First-principles data

Calculations on monoclinic HgAu2Se2 (C2/m, monoclinic) with r2SCAN+rVV10 yield a mean net atomic charge of Hg from Bader analysis of 0.39 e, a mean net atomic charge of Au from Bader analysis of -0.02 e and a mean net atomic charge of Se from Bader analysis of -0.17 e. Calculations on tetragonal Y2FePt3Ge4 (P-4m2, tetragonal) with r2SCAN meta-GGA yield a mean Bader atomic volume of yttrium of 15.5 Å3, a mean Bader atomic volume of iron of 13.5 Å3, a mean Bader atomic volume of platinum of 23.7 Å3 and a mean Bader atomic volume of germanium of 16.4 Å3. Calculations on orthorhombic Ca2Zn3 (Immm, orthorhombic) with r2SCAN meta-GGA yield an elastic stiffness C44 of 26.4 GPa, an elastic stiffness C55 of 15.2 GPa and an elastic stiffness C66 of 46.4 GPa. Calculations on rhombohedral RbTlAl2Br8 (R-3, rhombohedral) with r2SCAN+rVV10 yield a Rb-site V_zz of -2.08 ×10²¹ V/m², a quadrupole asymmetry parameter for rubidium of 0.00, an absolute value of the nuclear quadrupole coupling constant of rubidium of 6.71 MHz, a maximum rubidium nuclear quadrupole resonance (NQR) frequency of 3.35 MHz, a Tl-site V_zz of 0.51 ×10²¹ V/m² and a quadrupole asymmetry parameter for thallium of 0.00. Calculations on orthorhombic KLiHfO3 (Cmcm, orthorhombic) with r2SCAN meta-GGA yield an atomic volume of 13.4 Å³ per atom. Calculations on orthorhombic WRu3 (Pmm2, orthorhombic) with r2SCAN meta-GGA yield a modulus of rigidity (G) of 175 GPa, an elastic modulus of 447 GPa, a Poisson's ratio σ of 0.27, a density ρ of 14.4 g/cm3, a bulk modulus B of 331 GPa and an A_U of 0.05. With r2SCAN meta-GGA, we obtain for monoclinic Ni2Cu3Au2 (C2/m, monoclinic) a density of states at the Fermi level with spin-orbit coupling of 0.45 per eV per atom. Calculations on orthorhombic CsHgZnF6 (Imma, orthorhombic) with r2SCAN meta-GGA yield a density of states at the Fermi energy of 0.28 per eV per atom. Calculations on orthorhombic Ca3Pd4Al4 (Immm, orthorhombic) with r2SCAN meta-GGA yield an Al-site V_zz of 1.12 ×10²¹ V/m², a quadrupole asymmetry parameter for aluminum of 0.65, an absolute value of the nuclear quadrupole coupling constant of aluminum of 3.98 MHz and a maximum aluminum nuclear quadrupole resonance (NQR) frequency of 1.12 MHz. Calculations on monoclinic Ag5Cr2F12 (C2/m, monoclinic) with r2SCAN+U yield a maximum spin moment within an atomic sphere of 2.37 μ_B. With r2SCAN meta-GGA, we obtain for monoclinic CaRhSi4 (C2/m, monoclinic) an interband ε_2 at 0.5 eV of 26, an interband ε_2 at 0.75 eV of 17, an interband ε_2 at 1 eV of 17, an interband ε_2 at 1.25 eV of 22, an interband ε_2 at 1.5 eV of 24 and an interband ε_2 at 2 eV of 23. With r2SCAN+rVV10, we obtain for trigonal Li2SrPbSb2 (P-3m1, trigonal) a lead 6s occupation number per atom of 1.9, a lead 6s band centre (filled states only, valence band top at zero) of -7.83 eV, a lead 6p occupation number per atom of 2.3, an antimony 5s occupation number per atom of 1.7, an antimony 5s band centre (filled states only, valence band top at zero) of -8.46 eV and an antimony 5p occupation number per atom of 4.4. With r2SCAN meta-GGA, we obtain for ZrFeIr4Zn2 (P4/mmm) an absolute local spin moment on Fe including SOC of 3.39 μ_B, an absolute local spin moment on Ir including SOC of 0.26 μ_B and a total spin moment (SOC included) of 4.25 μB per formula unit. Calculations on tetragonal Mn2ZnGe (P4/mmm, tetragonal) with r2SCAN meta-GGA yield an interband ε_2 at 0.5 eV of 46, an interband ε_2 at 0.75 eV of 32, an interband ε_2 at 1 eV of 41, an interband ε_2 at 1.25 eV of 34, an interband ε_2 at 1.5 eV of 22 and an interband ε_2 at 2 eV of 19. Calculations on hexagonal Mg4PdPtSi2 (P-6m2, hexagonal) with r2SCAN meta-GGA yield a density of states at the Fermi level with spin-orbit coupling of 0.24 per eV per atom. With r2SCAN meta-GGA, we obtain for hexagonal YNi4Ga6 (P-6m2, hexagonal) an enthalpy of formation of -0.47 eV atom⁻¹. Calculations on trigonal VAt2 (P-3m1, trigonal) with r2SCAN+rVV10 shifted to the HSE06 gap yield a threshold energy for direct absorption of 1 per micrometer of 3.47 eV, a theoretical excess of the optical onset over the energy gap of 0.10 eV, a threshold energy for direct absorption of 10 per micrometer of 3.71 eV, a direct contribution to the absorption coefficient at 589 nm of 0.00 per μm and a theoretical maximum power conversion efficiency of a 0.5 μm thick solar cell from direct absorption of 1.3 %. With r2SCAN meta-GGA, we obtain for BaAl4As2O12 (I4/m) a mean net atomic charge of Ba from Bader analysis of 1.68 e, a mean net atomic charge of Al from Bader analysis of 2.59 e, a mean net atomic charge of As from Bader analysis of 2.90 e and a mean net atomic charge of O from Bader analysis of -1.49 e. Calculations on monoclinic Ca2GdSbO6 (Pc, monoclinic) with r2SCAN meta-GGA yield an effective hole mass along a direction tilted 12° from the normal to the a–b plane of 3.8 mₑ, a hole effective mass along b of 6.2 mₑ and a valence-band hole effective mass at an angle of 12° to a of 7.7 mₑ. Calculations on tetragonal LaIr2Ge (I41/amd, tetragonal) with r2SCAN meta-GGA yield a germanium 4s occupation number per atom of 1.3, an occupied Ge 4s band centre relative to E_F of -9.58 eV, a germanium 4p occupation number per atom of 2.8 and an occupied Ge 4p band centre relative to E_F of -4.05 eV. With r2SCAN+rVV10, we obtain for monoclinic SnPTe3 (Pc, monoclinic) a theoretical lowest direct energy gap with spin–orbit effects of 0.78 eV. Calculations on YbPd2As2 (I4/mmm) with r2SCAN meta-GGA yield an As-site V_zz of 12.5 ×10²¹ V/m², a quadrupole asymmetry parameter for arsenic of 0.00, an absolute value of the nuclear quadrupole coupling constant of arsenic of 93.7 MHz and a maximum arsenic nuclear quadrupole resonance (NQR) frequency of 46.8 MHz. Calculations on orthorhombic PbS2O3 (Pbca, orthorhombic) with r2SCAN shifted to the HSE06 gap+SOC yield a refractive index at 589 nm for light polarized along a of 2.24, a refractive index for 589 nm light polarised parallel to the b-axis of 2.27 and a refractive index n_c at 589 nm of 2.16. Calculations on Zr2Pd3Pt3 (Pmmm) with r2SCAN meta-GGA yield an interband ε_2 at 0.5 eV of 7.3, an interband ε_2 at 0.75 eV of 6.5, an interband ε_2 at 1 eV of 10, an interband ε_2 at 1.25 eV of 15, an interband ε_2 at 1.5 eV of 21 and an interband ε_2 at 2 eV of 45.